monoclinic Ge$_4$Si$_{11}$C [Cm, No. 8], neutral Ge vacancy (site 2 of 4), 32-atom supercell
functional: LDA
average DOS within approximately ±0.4 eV of the Fermi level: 0.172 states/eV per atom

orthorhombic WCoPt [Imm2, No. 44], neutral antisite W on the Co sublattice, 27-atom supercell
functional: r2SCAN
average DOS within approximately ±0.4 eV of the Fermi level: 0.795 states/eV per atom

trigonal ScMo$_3$Fe$_8$ [P3m1, No. 156]
functional: TM
remark: doubtful
average DOS within approximately ±0.4 eV of the Fermi level: 1.123 states/eV per atom
spin polarization around the Fermi energy: 0.73 %
largest on-site spin moment: 2.188 Bohr magnetons

hexagonal Mg$_{14}$GaSn [P-6m2, No. 187], neutral antisite Sn on the Mg sublattice (next to 1 Ga, 10 Mg and 1 Sn), 32-atom supercell
functional: LDA
average DOS within approximately ±0.4 eV of the Fermi level: 0.415 states/eV per atom

cubic LuNi$_4$Cd [F-43m, No. 216], neutral interstitial He atom, 24-atom supercell
functional: r2SCAN
average DOS within approximately ±0.4 eV of the Fermi level: 0.752 states/eV per atom

tetragonal Ta$_3$Nb$_2$Au [P4/mmm, No. 123], neutral antisite Nb on the Au sublattice, 24-atom supercell
functional: mTASK
average DOS within approximately ±0.4 eV of the Fermi level: 0.802 states/eV per atom

tetragonal Mo$_5$CuAl$_2$ [P-4m2, No. 115], neutral antisite Cu on the Al sublattice, 32-atom supercell
functional: PBEsol
average DOS within approximately ±0.4 eV of the Fermi level: 0.655 states/eV per atom

monoclinic Sr$_2$Pd$_3$Au$_3$Ga$_2$ [C2/m, No. 12]
functional: r2SCAN
average DOS within approximately ±0.4 eV of the Fermi level: 0.380 states/eV per atom

hexagonal Ti$_6$CSb$_2$ [P-62m, No. 189], neutral Sb self-interstitial, 27-atom supercell
functional: r2SCAN
average DOS within approximately ±0.4 eV of the Fermi level: 0.672 states/eV per atom

L12 TaCo$_3$, substitutional Ga on the Ta site, site fraction 1/8
functional: PBEsol
average DOS within approximately ±0.4 eV of the Fermi level: 1.229 states/eV per atom

AgCu2I4 [I-4], neutral Ag-on-Cu antisite (site 1 of 2), 35-atom cell
functional: PBEsol
average DOS within approximately ±0.4 eV of the Fermi level: 0.679 states/eV per atom

rhombohedral SrGe$_2$P$_2$ [R-3m, No. 166], substitutional C on the P site, site fraction 1/14
functional: r²SCAN+rVV10
average DOS within approximately ±0.4 eV of the Fermi level: 0.096 states/eV per atom

tetragonal Sr$_2$Au$_4$Ge$_3$As [P-4m2, No. 115], neutral Ge vacancy (4-fold site), 30-atom supercell
functional: HSE12s
average DOS within approximately ±0.4 eV of the Fermi level: 0.341 states/eV per atom

WC-type NbN, substitutional Ag on the Nb site, site fraction 1/27
functional: PBEsol
remark: doubtful: the average over energy may be far from the value at the Fermi level itself, and can even change the other way
average DOS within approximately ±0.4 eV of the Fermi level: 0.164 states/eV per atom

rhombohedral Mg$_5$Y [R32, No. 155], neutral interstitial C atom, 24-atom supercell
functional: PBEsol
average DOS within approximately ±0.4 eV of the Fermi level: 0.589 states/eV per atom

tetragonal TaW$_2$Mo [P4/mmm, No. 123]
functional: PBEsol+SOC
average DOS within approximately ±0.4 eV of the Fermi level: 0.435 states/eV per atom

monoclinic Hf$_2$ZrCN$_2$ [C2/m, No. 12], substitutional O on the N site, site fraction 1/10
functional: HSE12s
average DOS within approximately ±0.4 eV of the Fermi level: 0.224 states/eV per atom

orthorhombic LaTi$_{15}$Ni$_8$ [Imm2, No. 44]
functional: r2SCAN
average DOS within approximately ±0.4 eV of the Fermi level: 1.359 states/eV per atom

tetragonal LaPd$_4$Se$_2$ [P4$_2$/mnm, No. 136], substitutional K on the La site, site fraction 1/4
functional: HSE06
average DOS within approximately ±0.4 eV of the Fermi level: 0.400 states/eV per atom

tetragonal ScPt$_2$Si$_2$ [P4/nmm, No. 129], substitutional Sb on the Si site (4-fold site), site fraction 1/16
functional: HISS
average DOS within approximately ±0.4 eV of the Fermi level: 0.278 states/eV per atom

tetragonal CuIn$_5$ [I4/mcm, No. 140]
functional: GAM
average DOS within approximately ±0.4 eV of the Fermi level: 0.371 states/eV per atom

monoclinic Rh$_3$Co$_3$Al$_2$ [Pm, No. 6]
functional: r2SCAN
remark: doubtful: the cell isn't fully relaxed
average DOS within approximately ±0.4 eV of the Fermi level: 0.595 states/eV per atom
spin polarization around the Fermi energy: -61.04 %
largest on-site spin moment: 2.237 Bohr magnetons

monoclinic Fe$_2$Pt$_2$PdMn$_3$ [C2/m, No. 12]
functional: SOGGA
average DOS within approximately ±0.4 eV of the Fermi level: 1.310 states/eV per atom
spin polarization around the Fermi energy: -7.06 %
largest on-site spin moment: 3.233 Bohr magnetons

tetragonal MnGaGe [P4/nmm, No. 129], substitutional Ti on the Mn site, site fraction 1/8
functional: r2SCAN
average DOS within approximately ±0.4 eV of the Fermi level: 0.377 states/eV per atom
spin polarization around the Fermi energy: 19.27 %
net spin magnetisation per cell: 16.5 Bohr magnetons
largest on-site spin moment: 2.744 Bohr magnetons

orthorhombic ZrCoGa$_2$ [Cmcm, No. 63]
functional: r2SCAN
average DOS within approximately ±0.4 eV of the Fermi level: 0.541 states/eV per atom

orthorhombic W$_2$TiVO$_8$ [Imm2, No. 44], neutral O vacancy (site 2 of 4), 36-atom supercell
functional: r2SCAN
average DOS within approximately ±0.4 eV of the Fermi level: 0.301 states/eV per atom
spin polarization around the Fermi energy: 16.30 %
net spin magnetisation per cell: 3.641 Bohr magnetons
largest on-site spin moment: 1.478 Bohr magnetons

monoclinic HfTi$_3$VN$_5$ [Cm, No. 8], neutral Ti vacancy (site 3 of 3), 30-atom supercell
functional: r2SCAN
remark: doubtful: the cells may be in different spin or electronic states, so their differences needn't come from the stated change
average DOS within approximately ±0.4 eV of the Fermi level: 0.275 states/eV per atom
net spin magnetisation per cell: 3.568 Bohr magnetons

hexagonal Sc$_3$SnN$_2$ [P6$_3$/mmc, No. 194]
functional: HSE06
average DOS within approximately ±0.4 eV of the Fermi level: 0.197 states/eV per atom

orthorhombic Ca$_2$MnNi$_3$As$_4$ [C222, No. 21], substitutional Bi on the As site (site 1 of 3), site fraction 1/12
functional: PBEsol
average DOS within approximately ±0.4 eV of the Fermi level: 0.518 states/eV per atom
spin polarization around the Fermi energy: 3.54 %
net spin magnetisation per cell: 10.3 Bohr magnetons
largest on-site spin moment: 3.212 Bohr magnetons

rhombohedral Ti$_3$CrC$_4$ [R-3m, No. 166], substitutional Ta on the Ti site (site 2 of 2), site fraction 1/12
functional: MVS
remark: doubtful: the cells may differ in a second way, such as a distortion that only some of them made, so their differences needn't come from the stated change
average DOS within approximately ±0.4 eV of the Fermi level: 0.308 states/eV per atom
spin polarization around the Fermi energy: 29.33 %
net spin magnetisation per cell: 5.763 Bohr magnetons
largest on-site spin moment: 1.845 Bohr magnetons

Ti2Nb4N3 [Cm]
functional: MVS
average DOS within approximately ±0.4 eV of the Fermi level: 0.372 states/eV per atom

L12 NbRu3 [Pm-3m], Sc substituting for Nb, 1 in 8
functional: HSE06
average DOS within approximately ±0.4 eV of the Fermi level: 0.892 states/eV per atom